Simulation summary

In2Ga3AlAs6 [P1, no. 1], (001) plane strained biaxially by -1.2%; r2SCAN; cell volume per atom 24.1 Å³ per atom